DFT results

r²SCAN+rVV10 run on isolated Si atom adsorbed on diamond(111) capped by a full monolayer of H, one per top C atom finished: d_min(adatom–H) at the saddle point of the lowest-energy hopping path = 2.38 Å, adatom height at the transition state of the easiest hop, relative to the clean surface's outermost atom = 2.04 Å, QTAIM (Bader) charge at the saddle point of the lowest-barrier hop = -0.05 e, adatom local spin magnetic moment, magnitude, by Hirshfeld analysis at the saddle of the minimum-barrier hop = 1.75 μB